Computed values

[r²SCAN+rVV10] BaIn2Te4 (C222): E_form = -0.86 eV atom⁻¹
[vdW-DF-cx] β-SnS (Cmcm): E_form = -0.51 eV atom⁻¹; vs measured: SnS (herzenbergite, Pnma): formation enthalpy = -24 kcal/mol
[r2SCAN meta-GGA] Dy3Hg3Sn2 (Cmcm): E_form = -0.63 eV atom⁻¹
[r²SCAN+rVV10] K2ThF6 (P-62m): E_form = -3.93 eV atom⁻¹